DFT results

Task: estimate the LAK ΔSCF on r2SCAN geometries result for an O atom (neighbours Zn at 1.92 Å (which has 5 O), Zn at 1.97 Å (4 O), In at 2.02 Å (5 O); 3.97 Å from the defect) at an O vacancy holding one H (charge -1; as H on metal; the missing O was bonded to 1 In, 1 Ga and 1 Zn; nearest metals Zn at 1.5 Å, Ga at 2.0 Å, In at 2.8 Å, In at 3.2 Å and Ga at 3.3 Å) in a-InGaZnO4 (cooling rate 270 K/ps) (remark: not checked against measurements; a learned potential made the glass; it may ionize in a larger cell; metals trap two of the electrons, and in HSE06 such forms are almost never as stable as charge +1; without the cell's charged background, about 0.2 eV higher per unit of positive charge).
Answer: O 1s core-level binding energy shift relative to the O average in the defect-free film -0.71 eV

Q: What does r2SCAN ΔSCF on r2SCAN+rVV10 geometries give for an O atom (bonded to O and Si of the surface) of adsorbed atomic O on amorphous SiO2 with a surface Si-CH3 density of 4.1 nm⁻² (adsorbate coverage of 0.69 per nm²) (remark: not checked against measurements; one small patch, and a learned potential made the glass; at best metastable, as a reacted form is lower; a bond of the surface opens; less sure, as electrons probably drifted into a level that the hole pulls down)?
A: The O 1s binding energy shift relative to O bonded to 2 H in gas-phase H2O is -1.74 eV and the final-state effect on the O 1s core-electron binding energy shift from O bonded to 2 H in gaseous H2O is -3.00 eV.